DFT results

Task: estimate the DFT (PBE) result for Fe2 Ni1 (P-3m1).
Answer: density of states within about 0.2 eV of the Fermi level 1.220 states/eV per atom, mean Fermi velocity 2.674 10⁵ m/s, spin polarisation near the Fermi level -67.80 % and largest spin moment on one atom 2.545 μB